First-principles data

CuGaGeTe4 [I-4] by r2SCAN+rVV10 shifted to the HSE06 gap => calculated blueshift of the absorption onset from the bandgap 0.53 eV, direct absorption onset at α = 10 μm⁻¹ 1.69 eV, linear absorption coefficient (direct transitions, 589 nm) 32 per μm, ideal solar cell efficiency for a 0.5 μm thick absorber with direct absorption only 15.9 %
RbCuTiSeS2 [P21/m] by r2SCAN shifted to the HSE06 gap => calculated blueshift of the absorption onset from the bandgap 0.14 eV, direct absorption onset at α = 10 μm⁻¹ 1.82 eV, linear absorption coefficient (direct transitions, 589 nm) 19 per μm, ideal solar cell efficiency for a 0.5 μm thick absorber with direct absorption only 28.3 %